Task: estimate the PBEsol on rescaled r²SCAN geometries result for a freestanding 0.56-nm-diameter nanowire oriented along the [101̄0] direction of Re (rhenium) [P6₃/mmc] (8-atom repeat unit, axial transport at 300 K) (remark: not checked against measurements).
Answer: ballistic conductance 3.99 G₀, ballistic conductance per cross-sectional area 1.27 ×10¹⁵ S/m², ratio to the bulk's ballistic conductance per area 1.09 and ratio to the bulk's conductivity (at the same constant relaxation time) 0.666

Q: What does PBEsol on rescaled r²SCAN geometries give for a freestanding 1.52-nm-diameter nanowire oriented along the [100] direction of OsSi (osmium monosilicide) [Pm3̄m] (42 atoms/cell, cell formula Os₂₁Si₂₁, 300 K, I ∥ wire axis) (remark: not checked against measurements)?
A: The ballistic conductance (Fermi level shifted by -0.2 eV) is 16.3 G₀, the ballistic conductance (Fermi level shifted by -0.1 eV) is 15.2 G₀, the ballistic conductance (Fermi level shifted by +0.1 eV) is 13.0 G₀ and the ballistic conductance (Fermi level shifted by +0.2 eV) is 13.6 G₀.

Task: estimate the RPBE on rescaled r²SCAN geometries result for a freestanding 0.48-nm-diameter nanowire oriented along the [110] direction of Al₃Zr (zirconium trialuminide) [I4/mmm] (D0₂₃ structure, repeat unit Al₄Zr₂ (6 atoms), 300 K, transport along the nanowire axis) (remark: not checked against measurements; very sensitive to the Fermi level).
Answer: ballistic conductance (Fermi level shifted by -0.2 eV) 1.91 G₀, ballistic conductance (Fermi level shifted by -0.1 eV) 1.19 G₀, ballistic conductance (Fermi level shifted by +0.1 eV) 2.35 G₀ and ballistic conductance (Fermi level shifted by +0.2 eV) 2.21 G₀

Task: estimate the RPBE on rescaled r²SCAN geometries result for a freestanding 0.92-nm-diameter nanowire oriented along the [001] direction of HfSi₂ (hafnium disilicide) [Cmcm] (15 atoms/cell, cell formula Hf₅Si₁₀, 300 K, I ∥ wire axis) (remark: not checked against measurements; partly reconstructed from the ideal cut).
Answer: ballistic conductance (Fermi level shifted by -0.2 eV) 3.66 G₀, ballistic conductance (Fermi level shifted by -0.1 eV) 3.18 G₀, ballistic conductance (Fermi level shifted by +0.1 eV) 2.88 G₀ and ballistic conductance (Fermi level shifted by +0.2 eV) 2.42 G₀

Q: What does RPBE on rescaled r²SCAN geometries give for a free-standing 0.84 nm diameter [110] nanowire of Ta2Si [I4/mcm] (30 atoms per repeat, as Ta20Si10, 300 K, current along the wire) (remark: not checked against measurements; partly reconstructed from the ideal cut)?
A: The ballistic conductance is 1.89 G₀, the ballistic conductance per cross-sectional area is 0.261 ×10¹⁵ S/m², the ratio to the bulk's ballistic conductance per area is 0.656, the ratio to the bulk's conductivity (at the same constant relaxation time) is 0.356 and the share of the ballistic conductance in the majority spin channel is 41 %.